First-principles data

Task: estimate the HSE06-D3(BJ)//r2SCAN+rVV10 result for the etch step PF3(g) → F (on 1 Si) + PF2 (on 1 N and 1 Si) (PF3 breaking its P-F bond) on unpassivated β-Si3N4 (0001) surface (1.50 nm² supercell) (remark: not checked against measurements; a barrierless path may exist; the path starts from an adduct; the saddle covers only a later part of the step; the surface is metastable, as it has a lower form).
Answer: Ea (from the adsorbed state) 0.08 eV and energy of the transition state with respect to the infinitely separated reactants -1.67 eV

Task: estimate the RPBE//r2SCAN+rVV10 result for the reaction PH3(g) → PH2* + H* (dissociative adsorption; PH2 goes to the In atom and H to the Sb atom) at two bonded surface atoms (bare In and bare Sb) on InSb(110) clean surface (surface cell area 1.80 nm²) (remark: r2SCAN+rVV10 missed its lab check on barriers).
Answer: Ea from the adsorbed state 1.47 eV, ETS − E(separated reactants) 1.34 eV and energy barrier of the reverse step 1.10 eV

Q: What does RPBE//r2SCAN+rVV10 give for the ligand transfer O* + TaF5 → O-TaF4* + F*, which hands F to a top Mg atom (originally bonded to 5 O) on clean MgO(100) (surface unit cell of 1.41 nm²) (remark: not checked against measurements; a higher saddle may lie on the way; a lower path may exist; the saddle may be that of another motion)?
A: The Ea from the adsorbed state is 2.24 eV, the ETS − E_separated reactants is 0.57 eV and the Eb,rev is 0.11 eV.

Q: What does HSE06-D3(BJ)//r2SCAN+rVV10 with a ωB97M-V cluster correction give for the etch step (*Ge)2Ge(OH)2 + H2O(g) + NH3(g) → (*Ge)Ge(OH)3 + *GeH + NH3(g) (H2O breaking the Ge-Ge back bond, with NH3 as the proton's relay; once the site has reacted with 1 H2O) on Ge(111) with a single hydrogen atom chemisorbed on each first-layer germanium atom (1.25 nm² supercell) (remark: r2SCAN+rVV10 missed its lab check on barriers; a higher saddle may lie on the way; the saddle covers only a later part of the step)?
A: The Ea (from the adsorbed state) is 2.09 eV and the energy of the transition state with respect to the infinitely separated reactants is 1.19 eV.

Q: What does HSE06-D3(BJ)//r2SCAN+rVV10 with a ωB97M-V cluster correction give for the etch step (*O)3Si(OCH3) + HF(g) + HF(g) → (*O)3SiF + CH3OH(g) + HF(g) (HF replacing OCH3, with a second HF as the proton's relay) on α-cristobalite SiO2(101) with 4.9 OCH3 per nm² (1.63 nm² cell) (remark: r2SCAN+rVV10 missed its lab check on barriers)?
A: The Ea (from the adsorbed state) is 0.98 eV, the energy of the transition state with respect to the infinitely separated reactants is 0.09 eV, the activation energy of the reverse reaction starting from the adsorbed products is 1.38 eV and the overall activation barrier including desorption (largest uphill energy difference from any state to a later one) is 1.04 eV.

Task: estimate the r2SCAN+rVV10 result for the reaction Cl* + H* → HCl(g) (recombinative desorption) at two neighbouring top atoms (Ge-Cl and Sn-H) on otherwise H-covered Ge(111) (1.25 nm² cell) (remark: this method missed its lab check on barriers; no saddle was found).
Answer: activation energy 1.97 eV

Q: What does PBE0-D3(BJ) on r2SCAN+rVV10 geometries give for the reaction Al-O + H2 → Al-H + H-O of one molecule with one Al-O bond in amorphous Al3O3N (at one 1.79 Å bond picked as typical, with the attacked Al bonded to 2 O and 2 N, and the leaving O to 3 Al at angles of 119° and 139° to the bond) (remark: barely checked against measurements; a learned potential made the glass; other bonds change too; probably about 0.2 eV too low, to judge by coupled cluster on molecules; the search is unsure in glasses with a metal; includes the molecule's move from another atom, where it may react more easily; the attacked bond doesn't fully break)?
A: The activation energy relative to the molecule's lowest-energy state next to the bond is 1.56 eV.

Task: estimate the HSE06-D3(BJ)//r2SCAN+rVV10 result for the etch step (*P)2(*PH)GaBr → the surface without it + GaBr(g) (GaBr leaving; once the site has reacted with 1 HBr) on clean GaP(110) (surface unit cell of 1.25 nm²) (remark: not checked against measurements; a spin crossing wasn't calculated; a structure isn't fully relaxed; it's only for a move to another site; its electronic state is in doubt; the saddle may be that of another motion).
Answer: activation energy 3.37 eV and activation energy of the reverse reaction, measured from the adsorbed products 1.25 eV

Task: estimate the HSE06-D3(BJ)//r2SCAN+rVV10 with a ωB97M-V cluster correction result for the reaction Si-H* + B(OiPr)3 → Si-B(OiPr)2* + iPrOH (ligand exchange on a hydrogen-ended surface) on H-saturated Si(100)-2×1 (two H per dimer, one on each Si) (1.18 nm² surface cell) (remark: not checked against measurements).
Answer: activation energy Ea measured from the adsorbed state 2.19 eV, barrier height measured from the separated reactants 1.52 eV, reverse barrier height measured from the adsorbed product state 0.74 eV and largest energy rise from any state to any later state along the reaction coordinate, including product desorption 2.19 eV

Task: estimate the rev-vdW-DF2//r2SCAN+rVV10 result for the etch step (*Ge)(*Si)Ge(OH)2 + H2O(g) + H2O(g) → (*Si)Ge(OH)3 + *GeH + H2O(g) (H2O breaking the Ge-Ge back bond, with a second H2O as the proton's relay; once the site has reacted with 1 H2O) on hydrogen-passivated Si0.5Ge0.5(100)-2×1 surface with a single H bonded to every dimer atom (at the Ge initially bonded to O at 1.79 and 1.80 Å, Si at 2.40 Å and Ge at 2.44 Å, breaking its 2.44 Å bond, 1.22 nm² cell) (remark: r2SCAN+rVV10 missed its lab check on barriers; one random arrangement of the alloy).
Answer: Ea (from the adsorbed state) 2.19 eV, energy of the transition state with respect to the infinitely separated reactants 1.17 eV and activation energy of the reverse reaction starting from the adsorbed products 1.26 eV

Task: estimate the rev-vdW-DF2//r2SCAN+rVV10 result for the etch step *InF4 + HCl(g) → *InF4-Cl + H (on 1 F) (HCl splitting its H-Cl bond) on fluorinated Ia-3 In2O3(111) carrying 10.1 F per square nanometre (1.78 nm² supercell) (remark: not checked against measurements; a barrierless path may exist; the surface has many forms, and lower ones may exist).
Answer: Ea (from the adsorbed state) 0.04 eV and energy of the transition state with respect to the infinitely separated reactants -0.33 eV

Q: What does PBE0-D3(BJ) on r2SCAN+rVV10 geometries give for the reaction Zr-O + NH3 → Zr-NH2 + H-O of one molecule with one Zr-O bond in ZrSiO4 glass (at the bond with the most stable TS found) (remark: barely checked against measurements; a learned potential made the glass; probably about 0.2 eV too low, to judge by coupled cluster on molecules; the search is unsure in glasses with a metal; the attacked bond doesn't fully break)?
A: The activation energy relative to the molecule's lowest-energy state next to the bond is 0.79 eV.